V2CrMn (P4/mmm) | r²SCAN | m(V): -1.42 μ_B | m(Cr): 1.77 μ_B | m(Mn): 2.17 μ_B
Ba4CoOs2O12 (R-3m) | r2SCAN+U | m(Co): 2.64 μ_B | m(Os): -0.42 μ_B